With HSE06 hybrid DFT, we obtain for NiMnF$_8$ (I-4) a calculated smallest valence-to-conduction band separation at the same k-point of 2.76 eV.

With r2SCAN meta-GGA, we obtain for the point defect V$_{\mathrm{Co}}^{0}$ in Mn$_4$Co$_4$Rh$_4$SnSb$_3$ (Cmmm) (Co-rich) a defect formation energy of 0.22 eV.